wurtzite AlN in P63mc, Ga on Al's site next to a vacancy of N, charge -2, spin 1/2, about Cs symmetry, nucleus: Al with 3 N at 1.99 to 2.01 Å, with the most spin; PBEsol on HSE06 geometries (remark: the isotropic part lacks core polarization); isotropic ²⁷Al hyperfine coupling a 39.0 MHz; axial ²⁷Al hyperfine coupling b (A∥ = a + 2b) 12.3 MHz
amorphous In-Zn-O with In:Zn = 1:3, Zn atom (neighbours O at 1.95, 1.99 and 2.07 Å; H at 1.62 Å; nearest metal Zn at 2.74 Å; 1.62 Å from the defect) at an O vacancy with one H 3.2 Å away (charge -1; as H on metal; the missing O was bonded to 4 Zn; the metals nearest to the vacant site are Zn at 1.5 Å, Zn at 1.6 Å, Zn at 2.0 Å, Zn at 2.7 Å and Zn at 3.2 Å); r²SCAN (remark: not checked against measurements; a learned potential made the glass; it may ionize in a larger cell; metals trap two of the electrons, and in HSE06 such forms are almost never as stable as charge +1; without the cell's charged background, about 0.2 eV higher per unit of positive charge; with the core hole its sign may differ); initial-state Zn 1s binding-energy shift (relative to its element's mean in the defect-free film) 0.58 eV; initial-state Zn 1s binding-energy shift (relative to the same atom without the defect) 0.47 eV
V_Si + 3 H near the HfO2/Si(001) interface, 3.1 Å into the Si from interface 1, the upper (001) face of Si against HfO2; HSE (remark: one site in one model; this method missed its lab check); transition level above valence band of Si (+1/0) 0.28 eV; transition level above valence band of Si (0/-1) 0.96 eV
substitutional Ta on the S site in freestanding 2H-MoS2 monolayer; rev-vdW-DF2 (remark: not checked against measurements); formation energy when neutral (from bcc Ta and α-S) 4.87 eV